Simulation summary

With optB88-vdW, we obtain for a neutral Mo-on-W antisite in ordered W<sub>0.5</sub>Mo<sub>0.5</sub>S<sub>1.5</sub>Se<sub>0.5</sub> [P3m1] (24-atom supercell, referenced to the pure elements) a ΔE<sub>f</sub> of -0.25 eV.
Calculations on the neutral vacancy in body-centered cubic lithium metal (54-atom supercell, referenced to the pure elements) with PBEsol yield a ΔE<sub>f</sub> of 0.57 eV. Experimentally, Li (Im-3m) has a vacancy formation energy of 0.48 eV (high end of differing experimental values).
Calculations on a neutral vacant Ag site in LiAg<sub>2</sub> [P-3m1] (Li-rich environment, 27 atoms per supercell) with PBE (remark: doubtful) yield a ΔE<sub>f</sub> of 0.65 eV.
Calculations on a neutral vacant Ga site (next to 4 P) in ordered GaP<sub>0.5</sub>As<sub>0.5</sub> [R3m] (32-atom supercell, referenced to the pure elements) with LDA (remark: doubtful: it includes the strain energy of another functional's geometry) yield a ΔE<sub>f</sub> of 3.99 eV.
Calculations on a neutral C vacancy in Hf4C3N [Pm-3m] (32-atom cell, from the pure elements) with r2SCAN yield a ΔE<sub>f</sub> of 1.97 eV.
With SevenNet-0 (machine-learned potential), we obtain for a neutral vacant N site in zirconium nitride [I4/mmm] (-3% biaxial (001) strain, 32-atom supercell, Zr-rich conditions) a ΔE<sub>f</sub> of -0.56 eV.
Calculations on a neutral Pd-on-Fe antisite in FePdSi<sub>4</sub> [R-3m] (24-atom supercell, referenced to the pure elements) with SCAN (remark: doubtful: it includes the strain energy of another functional's geometry) yield a ΔE<sub>f</sub> of 0.15 eV.
With SevenNet-l3i5 (machine-learned potential), we obtain for a neutral vacant O site in NaCuO [I4/mmm] (36-atom supercell, referenced to the pure elements) a ΔE<sub>f</sub> of 4.14 eV.
With PBEsol, we obtain for a neutral vacant Cu site in Cu<sub>2</sub>Al<sub>3</sub> [Immm] (Al-rich environment, 35 atoms per supercell) a ΔE<sub>f</sub> of 0.48 eV.
Calculations on a neutral Mo-on-W antisite in ordered W<sub>0.5</sub>Mo<sub>0.5</sub>N [P3m1] ((0001) biaxial strain ε = +1%, 36-atom cell, relative to the pure elements) with PBE yield a ΔE<sub>f</sub> of -0.44 eV.
With PBEsol, we obtain for a neutral vacant As site (next to 1 Al and 3 Ga) in GaAl<sub>2</sub>As<sub>3</sub> [P3m1] (24-atom supercell, referenced to the pure elements) a ΔE<sub>f</sub> of 3.05 eV.
With PBE+D3(BJ), we obtain for a neutral vacant Ti site in TiSnSe<sub>4</sub> [P-3m1] (24-atom supercell, referenced to the pure elements) a ΔE<sub>f</sub> of 5.02 eV.